At the r2SCAN level, the (01-12) surface of TiSnS2 (R-3m) shows a surface energy of 0.42 J/m².

According to r2SCAN, Ta₂Mn₃Si (P6₃/mmc, no. 194) has an energy of the cheapest swap of two unlike atoms of 0.51 eV.

According to the study of doping limits (r2SCAN, against HSE06's band edges), CaLaAlO₄ (I4mm, no. 107) has a n-type doping limit below the conduction-band bottom of 0.05 eV and a p-type doping limit above the valence-band top of 1.26 eV.

At the r2SCAN level, Ti₆Ga₂C (P4/mmm, no. 123) shows a formation energy of -0.54 eV per atom.